- orthorhombic Mo<sub>2</sub>CoIr<sub>2</sub>Si<sub>4</sub> (Imm2, no. 44): PBEsol volume 15.2 Å³/atom